Calculated properties

DFT-HSE06 gives the Si–Ca complex (SiY–CaY) in bixbyite yttrium oxide (charge -1, spin 1/2, on the Y site with 6 O at a mean 2.28 Å and the Y site with 6 O at a mean 2.28 Å, about C1 symmetry, nucleus: O with 4 Y at 2.21 to 2.30 Å, 4.18 Å from the atom with the most spin) (remark: this charge is never the stable one; the sign means little, as η is near 1) a quadrupole coupling eQVzz/h of ¹⁷O of 0.81 MHz and a field-gradient asymmetry η of 0.96.
PBEsol on HSE06 geometries gives the Cu–Sn complex (Cu_i–Sn_Hf) in monoclinic hafnium oxide (space group P21/c) (charge +2, spin 1/2, about C1 symmetry, nucleus: O with 1 Cu at 1.91 Å, 2 Hf at 2.15 to 2.21 Å and 1 Sn at 2.17 Å, 1.91 Å from the atom with the most spin) (remark: the sign means little, as η is near 1) a quadrupole coupling eQVzz/h of ¹⁷O of -3.28 MHz.
r2SCAN on HSE06 geometries predicts that the Y–La complex (YHf–LaZr) in HZO (space group Pc) (polar orthorhombic phase, Hf and Zr in alternate (001) planes, charge -1, spin 1/2, about C1 symmetry, nucleus: O with 1 O at 2.08 Å, 2 Hf at 2.19 to 2.34 Å and 2 Zr at 2.21 to 2.27 Å, 2.08 Å from the atom with the most spin) (remark: this charge is never the stable one) has a quadrupole coupling eQVzz/h of ¹⁷O of -5.81 MHz and a net spin on the atom (in its Voronoi cell) of 0.375 electrons.
r2SCAN on HSE06 geometries gives the Cu–C complex (Cu_i–C_O) in α-alumina (charge 0, spin 1/2, about C1 symmetry, nucleus: O with 4 Al at 1.88 to 2.14 Å and 1 Cu at 2.10 Å, 2.1 Å from the atom with the most spin) a quadrupole coupling eQVzz/h of ¹⁷O of 2.51 MHz and a net spin on the atom (in its Voronoi cell) of 0.030 electrons.
PBEsol on HSE06 geometries predicts that the vacancy–Mg complex (VO–MgTi) in rutile titanium dioxide (space group P42/mnm) (charge -1, spin 1/2, about C1 symmetry, nucleus: O with 3 Ti at 1.88 to 2.04 Å, 2.04 Å from the atom with the most spin, mean of 2 alike) (remark: the sign means little, as η is near 1) has a quadrupole coupling eQVzz/h of ¹⁷O of 0.92 MHz.
r2SCAN on HSE06 geometries gives the O–S complex (O_i–S_O) in alpha-quartz silica (space group P3221) (charge +1, spin 1/2, about C1 symmetry, nucleus: O with 2 Si at 1.61 to 1.62 Å, 3.2 Å from the atom with the most spin) a quadrupole coupling eQVzz/h of ¹⁷O of -5.08 MHz and a net spin on the atom (in its Voronoi cell) of 0.017 electrons.
r2SCAN on HSE06 geometries gives a Ru-for-Sn substitution (RuSn) in rutile tin dioxide (charge +1, spin 3/2, about D2h symmetry, nucleus: O with 1 Ru at 1.98 Å and 2 Sn at 2.11 Å, 1.98 Å from the atom with the most spin, mean of 2 alike) a quadrupole coupling eQVzz/h of ¹⁷O of 6.14 MHz and a net spin on the atom (in its Voronoi cell) of 0.103 electrons.
PBEsol on HSE06 geometries predicts that the Sr–C complex (SrZr–CO) in monoclinic zirconia (charge -1, spin 1/2, on the O site with 3 Zr at a mean 2.09 Å, about C1 symmetry, nucleus: O with 3 Zr at 2.07 to 2.10 Å, 2.76 Å from the atom with the most spin) (remark: the sign means little, as η is near 1) has a quadrupole coupling eQVzz/h of ¹⁷O of -0.72 MHz.